{"compound": "ordered W0.4Mo0.6", "space_group": "No. 12", "system": "uniaxial [001] strain of -1%", "method": "LDA", "D(E) averaged from about 0.2 eV below to about 0.2 eV above E_F [states/eV per atom]": 0.583}
{"compound": "ordered VSi0.5Ge0.5", "space_group": "No. 47", "method": "PBE", "D(E) averaged from about 0.2 eV below to about 0.2 eV above E_F [states/eV per atom]": 0.738}